DFT results

aqueous-phase [Zn(C$_{3}$H$_{4}$N$_{2}$)(H$_{2}$O)$_{5}$]2+, octahedral, singlet, ligand bound by 1 ring N, protonated at ring N; ligand, in any protonation state: pyrazole by B3LYP-D4/C-PCM with no outer waters -> oxygen–hydrogen bond length for the most positive hydrogen 0.971 angstrom, zero-point energy correction 510.8 kJ mol⁻¹, co-ordination number of the zinc centre 6
stepped (0001) surface of 4H-SiC (bilayer step height), all other surface sites capped by H, reaction SiHCl3(g) → SiCl3* + H* (dissociative adsorption) at two neighbouring atoms of a step's edge (bare C and bare C), 2.62 nm² cell by r²SCAN+rVV10 (remark: not checked against measurements) -> ΔE$_{ads}$ before reaction (negative if bound) -0.35 eV, E(product) − E(separated reactants) -3.24 eV
anatase titanium dioxide (space group I4$_{1}$/amd), C on the Ti site by DD-RSH-CAM (remark: the carriers may be the host's own; a charge may not be stable) -> (3+/4+) thermodynamic transition level above the valence band edge 1.23 eV, (3+/4+) thermodynamic transition level below the conduction band edge 3.43 eV
the aqueous cleavage of the Si-O bond of Si(OH)3-OSi(OH)3 (a cluster model of SiO2) by OH⁻, 1 further explicit water, etchant at 1 mol/L, associative path by PBE0-D3(BJ)/SMD//B3LYP-D4 (remark: this method missed its lab check; with so few waters the separated reactants lie too high, so the etchant seems too reactive) -> activation free energy at 25 °C (largest rise from the reactants or any earlier minimum) 58.5 kJ mol⁻¹, common logarithm of the transition-state theory (TST) rate per bond per second in 1 molar etchant at 25 °C 2.5
an isolated pair of neutral Nb and Hf atoms, lowest electronic state found, head-on collision, by centre-of-mass energy by scalar-relativistic Hartree-Fock (remark: not checked against measurements; lacks spin-orbit coupling, which matters here) -> r$_{min}$(E = 3 eV) 1.937 angstrom, r$_{min}$(E = 10 eV) 1.664 angstrom, r$_{min}$(E = 30 eV) 1.433 angstrom, r$_{min}$(E = 100 eV) 1.168 angstrom
isolated Na atom on unsupported graphene with a 21.8° tilt GB made up of five- and seven-membered rings by r²SCAN+rVV10 (remark: this method missed its lab check) -> E$_{b}$ at the lowest-energy site, relative to the free atom (positive = bound) 1.42 eV, relative energy of the permeation transition state (reference: isolated atom) 8.51 eV, relative energy of the deepest site (zero: Na atom in its bulk) -0.29 eV, transition-state energy of through-layer migration, bulk sodium as reference 9.65 eV, energy relative to an adatom on the pristine sheet at its deepest site -0.50 eV, energy of the penetration transition state referenced to the adatom on the pristine sheet 9.44 eV
PdSi (space group Pnma), 0.2 at.% excess Pd by r²SCAN + transition-state theory with r²SCAN vibrations (remark: this method missed its lab check on diffusion in compounds; a lower path may exist) -> diffusion activation energy Q in the b direction at 300 °C for net transport of entire formula units (not tracer diffusion) 0.87 eV, common logarithm of the b-axis net-transport diffusivity (not the tracer value) of whole formula units in cm²/s at 100 °C -18.4, common logarithm of the b-axis net-transport diffusivity (not the tracer value) of whole formula units in cm²/s at 300 °C -14.2, common logarithm of the b-axis net-transport diffusivity (not the tracer value) of whole formula units in cm²/s at 400 °C -13.1, D$_{0}$,b(formula unit), net transport, not tracer 3e-07 cm²/s, diffusional activation volume, net transport of stoichiometric formula units rather than tracer, b direction -0.91 atomic volumes
bare TiN(100) slab, reaction MoO2Cl2 → MoO2Cl2* (between the inhibitors) at a full inhibitor layer of benzotriazole (bound by benzotriazole → C6H4N3* + ½ H2; 5.0 per nm²), less one molecule per cell,, 1.78 nm² cell, gas at 10 Pa by transition-state theory on r²SCAN+rVV10 (remark: not checked against measurements; from a constrained structure, not a true saddle; the top may be a constrained point on the way into the layer; with estimated vibrations) -> decadic logarithm of the reverse reaction rate constant, k in s⁻¹, at 400 °C -6.9, log10 of the probability of reaction per gas-surface collision at 400 °C -10.7
Ga-doped SiGe (F-43m, 2.2×10²⁰ cm⁻³, 0.926% of Si sites substituted), ordered alloy, periodic array of neutral dopants, at the undoped r2SCAN lattice, no spin-orbit coupling by TASK on r²SCAN geometries (remark: not checked against measurements) -> undoped-host L-valley offset E$_{L}$ − E$_{c}$ 0.541 eV, L-valley energy relative to the conduction band edge (doped minus undoped) -0.002 eV
the gas-phase insertion SiH2Cl2 + SiF2 → SiHCl2SiHF2 by PW6B95-D3(BJ)//ωB97X-D3(BJ) (remark: the same calculation in ωB97M-V missed its lab check on activation energies) -> activation enthalpy at 298 K relative to the separated reactants on the singlet surface 99.2 kJ mol⁻¹
C-type yttrium oxide, P on the Y site, on the 24d site with 6 O neighbours at a mean 2.28 Å by HSE06 (remark: a further charge may be stable) -> highest thermodynamically stable charge state 2 e, minimum stable charge q$_{min}$ 0.00 e
the reaction CH2N* → HCN* + H* on Si-terminated C54-TiSi2(111) by harmonic transition-state theory on rev-vdW-DF2 (remark: this method missed its lab check on barriers) -> log10 k$_{fwd}$ (s⁻¹) at 200 °C 8.4, log10 k$_{fwd}$ (s⁻¹) at 300 °C 9.2, log10 k$_{fwd}$ (s⁻¹) at 400 °C 9.7, log10 of the backward rate constant in site⁻¹ s⁻¹ at 300 °C and unit coverages 9.3